First-principles data

Q: What does GGA-PBEsol give for Cd4S2SeTe [Cm] (-2% biaxial strain in the (001) plane)?
A: The hole eff. mass (directional harmonic avg.) is 0.193 mₑ, the total energy per atom referenced to zero strain is 4.959 meV/atom and the mean biaxial stress (tension positive) is -1.375 GPa.

Task: estimate the GGA-PBE result for ferroelectric orthorhombic zirconium dioxide (ε_biax = +1% in the (100) plane).
Answer: hole eff. mass (directional harmonic avg.) 1.866 mₑ, total energy per atom referenced to zero strain 2.785 meV/atom and mean biaxial stress (tension positive) 4.127 GPa

Task: estimate the rSCAN result for defect chalcopyrite cadmium gallium selenide (ε_biax = -1% in the (001) plane).
Answer: hole eff. mass (directional harmonic avg.) 0.348 mₑ

Task: estimate the r²SCAN result for BaSr2P2O8 [R-3m].
Answer: hole eff. mass (directional harmonic avg.) 2.086 mₑ

Task: estimate the PBE+D3(BJ) result for orthorhombic silicon diphosphide [Pbam, No. 55] ([010], [001] shear strain component = +1.5%).
Answer: hole eff. mass (directional harmonic avg.) 0.397 mₑ, total energy per atom referenced to zero strain 0.254 meV/atom and shearing stress (τ) 0.285 GPa

Task: estimate the LDA result for ordered Hf0.75Ti0.25O2 [Pm-3m, No. 221].
Answer: hole eff. mass (directional harmonic avg.) 0.678 mₑ

Task: estimate the GGA-PBEsol result for ordered Ge0.25Si0.75O2 [C2, No. 5].
Answer: hole eff. mass (directional harmonic avg.) 2.408 mₑ

Task: estimate the r2SCAN+D4 result for Al2NP [P-6m2, No. 187].
Answer: hole eff. mass (directional harmonic avg.) 1.204 mₑ

Q: What does GFN1-xTB (tight binding) give for WMo3S8 [Imm2] (+0.75% uniaxial strain along [100]) (remark: doubtful)?
A: The hole eff. mass (directional harmonic avg.) is 1.245 mₑ.

Q: What does GGA-PBEsol give for TiCuRbN2 [P-4m2, No. 115] (+1.5% [100] uniaxial strain)?
A: The hole eff. mass (directional harmonic avg.) is 1.256 mₑ, the total energy per atom referenced to zero strain is 1.639 meV/atom and the σ_uniaxial (tensile > 0) is 2.208 GPa.

Q: What does GGA-PBE give for HfGeO4 [Cmmm]?
A: The hole eff. mass (directional harmonic avg.) is 1.758 mₑ, the VRH shear modulus G is 110.2 GPa, the Young's modulus (Voigt–Reuss–Hill average) is 280.6 GPa, the Poisson's ratio (Hill) is 0.273 and the polycrystalline longitudinal sound velocity is 6.735 km s⁻¹.

Task: estimate the GGA-PBE result for K2NiF4-type strontium orthotitanate (ε_biax = +1% in the (110) plane) (remark: doubtful).
Answer: hole eff. mass (directional harmonic avg.) 1.526 mₑ

Q: What does GGA-PBEsol give for CsAsI4 [Cmmm] (remark: doubtful)?
A: The hole eff. mass (directional harmonic avg.) is 0.899 mₑ.

Q: What does rev-vdW-DF2 give for Hf5S6Se4 [Cm] (-1% biaxial strain in the (001) plane)?
A: The hole eff. mass (directional harmonic avg.) is 0.524 mₑ.

Task: estimate the AM05 result for ordered SnGe1.5Si0.5N4 [C2/m, No. 12].
Answer: hole eff. mass (directional harmonic avg.) 0.709 mₑ

Task: estimate the GGA-PBEsol result for Zn2STe [R3m] (+0.8% biaxial strain in the (0001) plane).
Answer: hole eff. mass (directional harmonic avg.) 0.189 mₑ, total energy per atom referenced to zero strain 0.945 meV/atom and mean biaxial stress (tension positive) 0.921 GPa